1. cubic lead manganite: r2SCAN+U CIELAB lightness L* 47, CIELAB a* (+ red, − green) -1, CIE b* -1, chroma (C*_ab) 2
2. Ti8FeCu3 (P4/mmm): r2SCAN meta-GGA CIELAB lightness L* 82, CIELAB a* (+ red, − green) -2, CIE b* 5, chroma (C*_ab) 6
3. Al₄La₅Br₄ (I4/mcm): r2SCAN+rVV10 CIELAB lightness L* 74, CIELAB a* (+ red, − green) -4, CIE b* 4, chroma (C*_ab) 6
4. Tl2Ni2O5 (P4/mmm): r2SCAN+U CIELAB lightness L* 54, CIELAB a* (+ red, − green) 13, CIE b* 5, chroma (C*_ab) 14
5. Ba3Pd4Al2 (C2/m): r2SCAN meta-GGA CIELAB lightness L* 76, CIELAB a* (+ red, − green) 1, CIE b* 7, chroma (C*_ab) 7
6. Au₃PdLa₂Ge₄ (P4mm): r2SCAN meta-GGA CIELAB lightness L* 77, CIELAB a* (+ red, − green) -2, CIE b* 1, chroma (C*_ab) 2
7. Al₅Zn₁₂Ca₂ (R3̄m): r2SCAN meta-GGA CIELAB lightness L* 89, CIELAB a* (+ red, − green) 0.00, CIE b* -1, chroma (C*_ab) 1
8. SnAuSr (C2/m): r2SCAN meta-GGA CIELAB lightness L* 78, CIELAB a* (+ red, − green) -3, CIE b* 2, chroma (C*_ab) 4
9. Ga₅CoNb (P4/mmm): r2SCAN meta-GGA CIELAB lightness L* 75, CIELAB a* (+ red, − green) -3, CIE b* 1, chroma (C*_ab) 3
10. TaCo₂Te₆ (C2/m): r2SCAN+rVV10 CIELAB lightness L* 73, CIELAB a* (+ red, − green) 1, CIE b* 3, chroma (C*_ab) 3
11. CrVB₄ (P6/mmm): r2SCAN meta-GGA CIELAB lightness L* 78, CIELAB a* (+ red, − green) 4, CIE b* 4, chroma (C*_ab) 5
12. Au₄CuSr₂Si₃ (P4̄m2): r2SCAN meta-GGA CIELAB lightness L* 78, CIELAB a* (+ red, − green) 1, CIE b* -4, chroma (C*_ab) 4
13. CuFeTi₄ (P4/mmm): r2SCAN meta-GGA CIELAB lightness L* 81, CIELAB a* (+ red, − green) 0.00, CIE b* 3, chroma (C*_ab) 3
14. Zn₅RuY₆ (Cmmm): r2SCAN meta-GGA CIELAB lightness L* 75, CIELAB a* (+ red, − green) -1, CIE b* 1, chroma (C*_ab) 2
15. BaPdSi3 (I4mm): r2SCAN meta-GGA CIELAB lightness L* 73, CIELAB a* (+ red, − green) 1, CIE b* -3, chroma (C*_ab) 3
16. GaScBa (P4/nmm): r2SCAN meta-GGA CIELAB lightness L* 75, CIELAB a* (+ red, − green) 0.00, CIE b* 2, chroma (C*_ab) 2